{"compound": "Pt3Fe2V", "system": "(110)-oriented slab, ~8 Å slab cut parallel to {110} of the tetragonal parent structure, with Mn occupying the outermost Fe sites", "method": "r²SCAN", "remark": "doubtful", "DOS within ~0.2 eV of E_F [states/eV per atom]": 0.748, "spin polarisation near the Fermi level [%]": -25.14, "largest single-site spin moment (m_max) [μB]": 4.320}